Compound	Space group	Method	Volume [Å³/atom]
tetragonal Cs₅As₂At	I4/mcm	r2SCAN+rVV10	47.0